## HfZr2CN2 in I4mm
PBEsol results
formation energy: -1.6 eV/atom